Simulation summary

[r2SCAN on HSE06 geometries] 2H-AlN, O_N–Ti_Al, charge 0, spin 1, about Cs symmetry, nucleus: Al with 3 N at 1.85 to 1.88 Å and 1 O at 1.86 Å, 3.18 Å from the atom with the most spin, mean of 2 alike (remark: the isotropic part lacks core polarization): isotropic ²⁷Al hyperfine coupling a = 3.74 MHz, axial ²⁷Al hyperfine coupling b (A∥ = a + 2b) = 0.44 MHz